Simulation summary

Si(111):H (1 H per top Si) + 5.2 HF/nm², recoil ejection of SiF3 from the surface, kick along the outward normal to the group SiF3 as a whole, which has 1 Si-Si bond to the surface and whose Si lies 1.13 Å below the highest atom, 1.15 nm² cell at 0 K, one trajectory after a recoil of 6.271 eV, the departing fragment being the kicked atoms with any ligands that hung on them, less any that have broken away / r2SCAN molecular dynamics / rise of the departing fragment (at 14.8 fs): 0.55 Å / rise of the departing fragment (at 28.3 fs): 1.03 Å / rise of the departing fragment (at 43.3 fs): 1.51 Å / rise of the departing fragment (at 61.3 fs): 2.02 Å / rise of the departing fragment (at 82.3 fs): 2.52 Å / rise of the departing fragment (at 109.3 fs): 3.01 Å
fluorinated monoclinic HfO2(-111), with 18.3 F per nm², recoil ejection of HfF from the surface, kick along the outward normal to the group HfF as a whole, which has 4 Hf-O and 4 Hf-F bonds to the surface and whose Hf lies 2.02 Å below the highest atom, 1.31 nm² cell at 0 K, one trajectory after a recoil of 12.42 eV, the departing fragment being the kicked atoms with any ligands that hung on them, less any that have broken away / r2SCAN molecular dynamics (remark: may be off, as the trajectory didn't conserve energy well) / rise of the departing fragment (at 139.06 fs): 3.54 Å / rise of the departing fragment (at 168.37 fs): 4.03 Å / rise of the departing fragment (at 198.37 fs): 4.55 Å / rise of the departing fragment (at 225.37 fs): 5.02 Å / rise of the departing fragment (at 258.37 fs): 5.54 Å / rise of the departing fragment (at 292.86 fs): 6.02 Å